Calculated properties

compound, symmetry, case, theory, remark, result
4H-SiC, #186, "P–C defect pair (P_C–C_i), on the hexagonal site of C, net spin 0 μB at charge +3 and 1 μB at charge +2, in a metastable form at charge +2", r²SCAN, it has rearranged away from the named sites; the pair isn't bound at some charges; this method missed its lab check, transition level above valence band (+3/+2) 1.24 eV; transition level below conduction band (+3/+2) 1.37 eV
tetragonal BaTiO3, #99, "Si-for-O substitution (Si_O), on the 1b site with 2 Ti neighbours at a mean 2.05 Å", DD-RSH-CAM, the perfect host is probably unstable at 0 K; a lower state may be missing, transition level above valence band (+2/+1) 3.71 eV; transition level below conduction band (+2/+1) 0.61 eV
A-type La2O3, -, "Ni-for-La substitution (Ni_La), net spin 5 μB at charge +2 and 4 μB at charge +1", r²SCAN, the same atoms are lower as another defect; the spin is unsure; the host itself traps this carrier about as well; this method missed its lab check, transition level above valence band (+2/+1) 0.06 eV; transition level below conduction band (+2/+1) 4.16 eV
ordered Hf0.5Zr0.5O2, #7, "Ta–vacancy defect pair (Ta_Hf–V_O), an ordered alloy, in its lowest form at each charge", HSE06, its two charges lie on unlike sites or axes; not checked against measurements, transition level above valence band (+3/+1) 3.55 eV; pressure coefficient of the transition level's height above the valence band (+3/+1) -17 meV/GPa; pressure coefficient of the transition level's depth below the conduction band (+3/+1) 28 meV/GPa
α-quartz SiO2, -, "Tc-for-Si substitution (Tc_Si), net spin 2 μB at charge +1 and 1 μB at charge 0", r²SCAN, the spin is unsure; this method missed its lab check, transition level above valence band (+1/0) 2.82 eV; transition level below conduction band (+1/0) 3.79 eV
zinc-blende GaAs, #216, "interstitial N (N_i), in its lowest form at each charge", DD-r2SCAN, the spin is unsure; one charge would lose its carrier to a band, transition level above valence band (+1/0) -0.08 eV; pressure coefficient of the transition level's height above the valence band (+1/0) -8 meV/GPa; pressure coefficient of the transition level's depth below the conduction band (+1/0) 121 meV/GPa
β-Si3N4, P63/m, "interstitial Ta, net spin 1 μB at charge 0 and 0 μB at charge -1, in a metastable form at charge -1", r²SCAN, one charge is never the lowest (negative U); this method missed its lab check, transition level above valence band (0/-1) 4.51 eV; transition level below conduction band (0/-1) 0.48 eV